1. Mo(110)-(2×1) with 0.5 ML of O in threefold hollow sites, F atom (bonded to 3 Mo of the surface; one of 2 alike) of reacted XeF2 (split into Xe (with no bond to the surface) and 2 × F (on Mo)), adsorption density 0.89 nm⁻²: r²SCAN on r²SCAN+rVV10 geometries (remark: other products may be lower) F Bader charge (ground state) -0.72 e, F Bader charge (core-hole state, incl. hole charge) -0.06 e, ΔN<sub>Bader</sub> of the adsorbate (core-hole state minus ground state, overestimates charge transfer) 0.36
2. amorphous Al<sub>2</sub>O<sub>3</sub> surface at a coverage of 7.2 OH per nm², F atom (bonded to Mo; accepting an H bond from O; F-Mo 1.89 Å; one of 4 alike) of intact adsorbed MoF6, adsorption density 0.90 nm⁻²: r²SCAN on r²SCAN+rVV10 geometries (remark: one small patch, and a learned potential made the glass; the surface is metastable, as it has a lower form; includes a rearrangement of the slab; at best metastable, as a reacted form is lower; a bond of the surface opens) F Bader charge (ground state) -0.62 e, F Bader charge (core-hole state, incl. hole charge) 0.02 e, ΔN<sub>Bader</sub> of the adsorbate (core-hole state minus ground state, overestimates charge transfer) 0.20, spread of the F 1s initial-state shifts across like atoms (highest minus lowest) 0.16 eV
3. clean NiSi(010) slab (Miller indices referred to the Pnma cell with b shortest), F atom (bonded to Si of the surface) of reacted WF6 (split into F5W (on Si) and F (on Si)), adsorption density 0.89 nm⁻²: r²SCAN on r²SCAN+rVV10 geometries (remark: the thin slab distorts; the surface is metastable, as it has a lower form; other products may be lower) F Bader charge (ground state) -0.86 e, F Bader charge (core-hole state, incl. hole charge) -0.07 e, ΔN<sub>Bader</sub> of the adsorbate (core-hole state minus ground state, overestimates charge transfer) 0.33
4. dried non-crystalline SiO<sub>2</sub> with strained, surface-exposed Si and free OH at an areal density of 1.4 nm⁻², F atom (in C2F3O2; bonded to C; one of 3 alike) of reacted CF3COOH (split into C2F3O2 (on Si) and H (on O)), adsorption density 0.69 nm⁻²: r²SCAN on r²SCAN+rVV10 geometries (remark: one small patch, and a learned potential made the glass; the surface is metastable, as it has a lower form; other products may be lower) F Bader charge (ground state) -0.66 e, F Bader charge (core-hole state, incl. hole charge) 0.08 e, ΔN<sub>Bader</sub> of the adsorbate (core-hole state minus ground state, overestimates charge transfer) 0.06
5. hydrogen-passivated Si<sub>0.5</sub>Ge<sub>0.5</sub>(100)-2×1 surface (one H on each dimer atom), F atom (bonded to Si of the surface) of reacted XeF2 (split into Xe (with no bond to the surface), F (on Si) and F (on Ge)), adsorption density 0.82 nm⁻²: r²SCAN on r²SCAN+rVV10 geometries (remark: one random arrangement of the alloy; other products may be lower) F Bader charge (ground state) -0.87 e, F Bader charge (core-hole state, incl. hole charge) -0.06 e, ΔN<sub>Bader</sub> of the adsorbate (core-hole state minus ground state, overestimates charge transfer) 0.17
6. Ir(111), with a quarter layer of O in fcc hollows (2×2), F atom (bonded to B, and to Ir of the surface) of intact adsorbed BF3, coverage 0.98 per nm²: r²SCAN on r²SCAN+rVV10 geometries (remark: a bond of the surface opens) F Bader charge (ground state) -0.75 e, F Bader charge (core-hole state, incl. hole charge) -0.05 e, ΔN<sub>Bader</sub> of the adsorbate (core-hole state minus ground state, overestimates charge transfer) 0.29
7. NiAl(110) (clean surface), F atom (bonded to 2 Al of the surface) of reacted hexafluorobutadiene (split into 2 × F (on Al) and C4F4 (on Al and Ni)), adsorption density 1.08 nm⁻²: r²SCAN on r²SCAN+rVV10 geometries (remark: other products may be lower) F Bader charge (ground state) -0.93 e, F Bader charge (core-hole state, incl. hole charge) -0.16 e, ΔN<sub>Bader</sub> of the adsorbate (core-hole state minus ground state, overestimates charge transfer) 0.32
8. 4H-SiC, nearest-neighbor Cl<sub>C</sub>–F<sub>i</sub> pair, 4H polytype, charge +2, on the C site with 4 Si at 1.89 Å, atom: F with 3 Si at 1.82 to 2.16 Å, 1 Cl at 2.25 Å and 4 C at 2.31 to 2.35 Å, part of the defect: r2SCAN net Bader charge on F in the ground state -0.96 e
9. CH<sub>3</sub>–Si(111) with 100% coverage of the atop sites, F atom (bonded to Si of the surface) of reacted BF3 (split into CH3BF2 (with CH3 from the slab, with no bond to the surface) and F (on Si)), adsorption density 0.87 nm⁻²: r²SCAN on r²SCAN+rVV10 geometries (remark: other products may be lower) F Bader charge (ground state) -0.88 e, F Bader charge (core-hole state, incl. hole charge) -0.08 e, ΔN<sub>Bader</sub> of the adsorbate (core-hole state minus ground state, overestimates charge transfer) 0.22
10. AlN(0001), with NH2 on three in four of the top Al atoms and NH3 on the rest, F atom (bonded to Al of the surface; accepting an H bond from N) of reacted XeF2 (split into Xe (with no bond to the surface), F (with no bond to the surface) and F (on Al)), coverage 1.00 per nm²: r²SCAN on r²SCAN+rVV10 geometries (remark: the slab has an unscreened polarization field; other products may be lower) F Bader charge (ground state) -0.88 e, F Bader charge (core-hole state, incl. hole charge) -0.05 e, ΔN<sub>Bader</sub> of the adsorbate (core-hole state minus ground state, overestimates charge transfer) 0.13
11. tantalum nitride TaN (P-62m), F<sub>i</sub> defect, lowest-energy site, F coordinated by 4 Ta and 6 N: r2SCAN F Bader charge -0.78 e, fluorine atomic volume V from Bader partitioning 7.1 Å3
12. TiSi (Pnma), F migration by the interstitial mechanism, at the highest saddle for diffusion in three dimensions, F next to 1 Si and 2 Ti: r2SCAN F Bader charge -1.00 e, fluorine atomic volume V from Bader partitioning 9.0 Å3
13. W(110) (clean surface), F atom (bonded to C; one of 5 alike) of intact adsorbed hexafluoroacetylacetone (enol), adsorption density 0.88 nm⁻²: r²SCAN on r²SCAN+rVV10 geometries F Bader charge (ground state) -0.68 e, F Bader charge (core-hole state, incl. hole charge) 0.04 e, ΔN<sub>Bader</sub> of the adsorbate (core-hole state minus ground state, overestimates charge transfer) 0.46, spread of the F 1s initial-state shifts across like atoms (highest minus lowest) 0.71 eV
14. one fluorine atom introduced into the amorphous MoN structure, in one cell, at the most stable site, with nearby atoms Mo 2.14, Mo 2.16, N 2.53 Å away: r2SCAN (remark: a learned potential made the glass) q<sub>Bader</sub>(F) -0.77 e, approximate partial volume of F 2.8 Å3, largest displacement magnitude among host atoms (on N) 0.65 Å
15. clean C54-TiSi<sub>2</sub>(001) slab, F atom (in C4F5; bonded to C; F-C 1.33 Å) of reacted octafluorocyclobutane (split into F (on Ti), C4F5 (on Ti) and 2 × F (on Si and Ti)), adsorption density 0.64 nm⁻²: r²SCAN on r²SCAN+rVV10 geometries (remark: the thin slab distorts; the surface is metastable, as it has a lower form; other products may be lower) F Bader charge (ground state) -0.68 e, F Bader charge (core-hole state, incl. hole charge) 0.03 e, ΔN<sub>Bader</sub> of the adsorbate (core-hole state minus ground state, overestimates charge transfer) 0.43
16. gaseous fluoromethane (CH3F), F atom (bonded to C), in the isolated-molecule limit: r²SCAN on r²SCAN+rVV10 geometries F Bader charge (ground state) -0.67 e, F Bader charge (core-hole state, incl. hole charge) 0.09 e
17. one fluorine atom introduced into the amorphous Ti<sub>42</sub>Si<sub>8</sub>N<sub>50</sub> structure, in one cell, at the highest saddle of the easiest endless path, with nearby atoms Si 1.71, Ti 2.23, Ti 2.40, Ti 2.42 Å away: r2SCAN (remark: a learned potential made the glass) q<sub>Bader</sub>(F) -0.92 e, approximate partial volume of F 1.6 Å3, largest displacement magnitude among host atoms (on N) 1.16 Å
18. Ru (P6<sub>3</sub>/mmc), F at a vacancy trap site, F at a site neighboring 3 Ru: r2SCAN F Bader charge -0.68 e, fluorine atomic volume V from Bader partitioning 8.8 Å3
19. bare TiN(100), F atom (bonded to C, and to Ti of the surface; one of 2 alike) of intact adsorbed CF3COOH, coverage 0.86 per nm²: r²SCAN on r²SCAN+rVV10 geometries (remark: at best metastable, as a reacted form is lower) F Bader charge (ground state) -0.68 e, F Bader charge (core-hole state, incl. hole charge) 0.00 e, ΔN<sub>Bader</sub> of the adsorbate (core-hole state minus ground state, overestimates charge transfer) 0.47
20. F-covered GaN(0001) (3 F per 4 topmost Ga), surface F atom (bonded to Ga; level with the surface's top heavy atom; one of 3 alike): r²SCAN on r²SCAN+rVV10 geometries (remark: the slab has an unscreened polarization field) F Bader charge (ground state) -0.74 e, F Bader charge (core-hole state, incl. hole charge) 0.03 e
21. a-Si<sub>3</sub>N<sub>4</sub> with 4.3 NH<sub>2</sub> sites and 4.3 NH sites per nm² of surface, F atom (bonded to Hf; accepting an H bond from N; F-Hf 1.95 Å) of intact adsorbed HfF4, adsorption density 0.86 nm⁻²: r²SCAN on r²SCAN+rVV10 geometries (remark: one small patch, and a learned potential made the glass; the surface is metastable, as it has a lower form) F Bader charge (ground state) -0.74 e, F Bader charge (core-hole state, incl. hole charge) 0.03 e, ΔN<sub>Bader</sub> of the adsorbate (core-hole state minus ground state, overestimates charge transfer) 0.14
22. InGaZnO<sub>4</sub> (amorphous, bare surface), F atom (bonded to Xe, and to In of the surface) of intact adsorbed XeF2, adsorption density 0.86 nm⁻²: r²SCAN on r²SCAN+rVV10 geometries (remark: one small patch, and a learned potential made the glass; at best metastable, as a reacted form is lower) F Bader charge (ground state) -0.60 e
23. beta-Ga<sub>2</sub>O<sub>3</sub> (010) (clean surface), F atom (in C5HF6O2; bonded to C; F-C 1.35 Å; one of 3 alike) of reacted hexafluoroacetylacetone (enol) (split into C5HF6O2 (on Ga and O) and H (on O)), adsorption density 0.73 nm⁻²: r²SCAN on r²SCAN+rVV10 geometries (remark: the surface is metastable, as it has a lower form; other products may be lower) F Bader charge (ground state) -0.67 e, F Bader charge (core-hole state, incl. hole charge) 0.07 e, ΔN<sub>Bader</sub> of the adsorbate (core-hole state minus ground state, overestimates charge transfer) 0.16, spread of the F 1s initial-state shifts across like atoms (highest minus lowest) 0.11 eV
24. intermetallic Mo<sub>3</sub>Al (Pm-3n), bound F–vacancy pair, with the vacancy on the Mo site,, F coordinated by 1 Al and 2 Mo: r2SCAN F Bader charge -0.88 e, fluorine atomic volume V from Bader partitioning 9.8 Å3
25. RuAl(110) (clean surface), F atom (bonded to C) of intact adsorbed CF, adsorption density 1.00 nm⁻²: r²SCAN on r²SCAN+rVV10 geometries (remark: at best metastable, as a reacted form is lower) F Bader charge (ground state) -0.65 e, F Bader charge (core-hole state, incl. hole charge) 0.00 e, ΔN<sub>Bader</sub> of the adsorbate (core-hole state minus ground state, overestimates charge transfer) 0.81
26. bare CoSi2(111), ending in a Si-Co-Si trilayer, F atom (in CF2; bonded to C; one of 2 alike) of reacted CF3 (split into CF2 (on Co and Si) and F (on Si)), coverage 0.91 per nm²: r²SCAN on r²SCAN+rVV10 geometries (remark: other products may be lower) F Bader charge (ground state) -0.67 e, F Bader charge (core-hole state, incl. hole charge) 0.02 e, ΔN<sub>Bader</sub> of the adsorbate (core-hole state minus ground state, overestimates charge transfer) 0.67
27. Al(111) (clean surface), F atom (in F5W; bonded to W; one of 3 alike) of reacted WF6 (split into F5W (on Al) and F (on Al)), adsorption density 0.91 nm⁻²: r²SCAN on r²SCAN+rVV10 geometries (remark: other products may be lower) F Bader charge (ground state) -0.60 e, F Bader charge (core-hole state, incl. hole charge) 0.02 e, ΔN<sub>Bader</sub> of the adsorbate (core-hole state minus ground state, overestimates charge transfer) 0.81, spread of the F 1s initial-state shifts across like atoms (highest minus lowest) 0.07 eV
28. fluorinated m-HfO<sub>2</sub>(-111) at a coverage of 18.3 F atoms nm⁻², surface F atom (bonded to 2 Hf; 0.4 Å below the adsorbate-free surface's top heavy atom; one of 2 alike) beside intact adsorbed SiMe3Cl, adsorption density 0.76 nm⁻²: r²SCAN on r²SCAN+rVV10 geometries (remark: the surface is metastable, as it has a lower form; a bond of the surface opens) F Bader charge (ground state) -0.72 e, F Bader charge (core-hole state, incl. hole charge) 0.00 e, spread of the F 1s initial-state shifts across like atoms (highest minus lowest) 0.27 eV
29. gaseous bromine trifluoride (BrF3), F atom (bonded to Br; F-Br 1.83 Å; one of 2 alike), isolated molecule: r²SCAN on r²SCAN+rVV10 geometries F Bader charge (ground state) -0.54 e, F Bader charge (core-hole state, incl. hole charge) 0.07 e
30. clean anatase-TiO<sub>2</sub>(101) slab, F atom (bonded to Ti of the surface) of reacted MoF6 (split into F5Mo (on O and Ti) and F (on Ti)), adsorption density 0.86 nm⁻²: r²SCAN on r²SCAN+rVV10 geometries (remark: other products may be lower) F Bader charge (ground state) -0.62 e, F Bader charge (core-hole state, incl. hole charge) 0.04 e, ΔN<sub>Bader</sub> of the adsorbate (core-hole state minus ground state, overestimates charge transfer) 0.25
31. clean m-ZrO<sub>2</sub>(-111), F atom (in F5W; bonded to W; 1.3 Å above the adsorbate-free surface's top heavy atom) of reacted WF6 (split into F5W (on O and Zr) and F (on Zr)), adsorption density 0.75 nm⁻²: r²SCAN on r²SCAN+rVV10 geometries (remark: other products may be lower) F Bader charge (ground state) -0.61 e, F Bader charge (core-hole state, incl. hole charge) 0.03 e, ΔN<sub>Bader</sub> of the adsorbate (core-hole state minus ground state, overestimates charge transfer) 0.30
32. HfZrO4 (Pc), F on O's site next to Si on Hf's site, polar orthorhombic phase, Hf and Zr in alternate (001) planes, charge -1, on the O site with 2 Hf at 2.13 to 2.25 Å and 2 Zr at 2.13 to 2.26 Å, atom: F with 1 Hf at 2.10 Å, 2 Zr at 2.17 to 2.35 Å and 3 O at 2.43 to 2.51 Å, part of the defect: r2SCAN net Bader charge on F in the ground state -0.81 e